Computed values

r²SCAN predicts that InCr3Se6 (R-3, #148) has a m*_DOS,e of 2.22 m_0, an electron effective mass in the lightest direction of 0.71 m_0, an electron effective mass in the heaviest direction of 1.20 m_0, an energy separation to the next conduction band at the CBM of 1.07 eV, a hole DOS mass of 0.48 m_0 and a hole effective mass in the lightest direction of 0.35 m_0.
r²SCAN gives K2Ti(BO3)2 (R-3m) a m*_DOS,e of 1.78 m_0, an electron effective mass in the lightest direction of 1.36 m_0, an electron effective mass in the heaviest direction of 3.85 m_0, an energy separation to the next conduction band at the CBM of 0.55 eV, a hole DOS mass of 2.85 m_0 and a hole effective mass in the lightest direction of 1.12 m_0.
r2SCAN+rVV10 predicts that NbO2Br (Pnma, #62) has a m*_DOS,e of 1.07 m_0, an electron effective mass in the lightest direction of 0.42 m_0, an electron effective mass in the heaviest direction of 8.91 m_0, an energy separation to the next conduction band at the CBM of 0.05 eV, a hole DOS mass of 3.52 m_0 and a hole effective mass in the lightest direction of 1.04 m_0.
r2SCAN+rVV10 predicts that MgGeI4 (P21/m, #11) has a m*_DOS,e of 1.97 m_0, an electron effective mass in the lightest direction of 0.24 m_0, an electron effective mass in the heaviest direction of 6.33 m_0, an energy separation to the next conduction band at the CBM of 0.31 eV, a hole DOS mass of 4.64 m_0 and a hole effective mass in the lightest direction of 0.94 m_0.